According to SevenNet-0 (machine-learned potential), intermetallic Zr2V3Al (R-3m) has a bulk modulus of 125 GPa.
According to PBEsol, intermetallic MoZn3 (Pmm2) has a bulk modulus of 134 GPa.
According to PET-MAD-S 1.6 (machine-learned potential), Rb2AsCl5 (I4mm) has a bulk modulus of 14 GPa.
According to PBEsol, the yttrium aluminum indium fluoride YAlIn2F8 (P-1) has a bulk modulus of 24 GPa.
According to PBEsol, intermetallic TaCoRh2 (P4/mmm) has a bulk modulus of 285 GPa.
According to PET-OMat-S (machine-learned potential), the hafnium gallium lead arsenide Hf4GaPbAs6 (I-42m) has a bulk modulus of 102 GPa.
At the HSE06 level, Zn3Co6Si2Ge (Cmmm) shows a bulk modulus of 203 GPa.
At the WC level, the barium calcium gold phosphide BaCaAuP (F-43m) shows a bulk modulus of 51 GPa.
According to PBEsol, Y6AgAu3In2 (I4mm) has a bulk modulus of 80 GPa.
According to PET-MAD-S 1.6 (machine-learned potential), GaBP2 (Cm) has a bulk modulus of 115 GPa.
At the PET-MAD-S 1.6 (machine-learned potential) level, InRbF2Cl2 (P4/mmm) shows a bulk modulus of 45 GPa.
At the HSE12s level, Ta4Pd (I4/mmm) shows a bulk modulus of 210 GPa.
According to PET-OMat-S+D3(BJ) (machine-learned potential), N4IBr3Cl4 (P-1) has a bulk modulus of 6 GPa.
According to PET-OMat-S (machine-learned potential), the indium gallium aluminum phosphide In3GaAlP5 (Cm) has a bulk modulus of 66 GPa.
At the optB88-vdW level, the strontium lithium antimonide SrLiSb (P-6m2) shows a bulk modulus of 33 GPa.
According to HSE06, intermetallic IrCu3 (Pmmm) has a bulk modulus of 173 GPa.
At the GFN1-xTB (tight binding) level, Sn2GeSi (P-4m2) shows a bulk modulus of 66 GPa.
According to PBEsol, InGa3P2Sb2 (P3m1) has a bulk modulus of 61 GPa.
According to PBEsol, Zr3HfN4Se2 (Cm) has a bulk modulus of 162 GPa.
At the PET-MAD-S 1.6 (machine-learned potential) level, the palladium platinum telluride Pd3PtTe4 (C2/m) shows a bulk modulus of 94 GPa.
According to PBEsol, La2Ag2SiZn (P3m1) has a bulk modulus of 71 GPa.
At the PBEsol level, the vanadium palladium silver sulfide V2PdAgS4 (P-3m1) shows a bulk modulus of 117 GPa.
According to PBEsol, intermetallic Pd4Zn2CdSn (P4/mmm) has a bulk modulus of 150 GPa.
At the HSE12 level, Sn2Si2CGe3 (Amm2) shows a bulk modulus of 81 GPa.
According to HSE06, Hf2Sn (I4/mmm) has a bulk modulus of 120 GPa.
According to PBEsol, Nb3C (Cmcm) has a bulk modulus of 230 GPa.
At the PET-OMAD-S (machine-learned potential) level, the strontium scandium copper telluride SrScCuTe3 (Cmcm) shows a bulk modulus of 42 GPa.
According to PBEsol, intermetallic Ta5Fe (Cmmm) has a bulk modulus of 219 GPa.
According to PBEsol, the tantalum zirconium silicide Ta2ZrSi6 (C222) has a bulk modulus of 178 GPa.
At the PBEsol level, the strontium magnesium aluminum germanide SrMgAl2Ge2 (P-3m1) shows a bulk modulus of 50 GPa.
According to PBEsol, intermetallic TaNb2Al9 (Fmmm) has a bulk modulus of 136 GPa.
At the PET-OMat-S (machine-learned potential) level, HfVB4 (Pmmm) (1 + 1 superlattice) shows a bulk modulus of 258 GPa.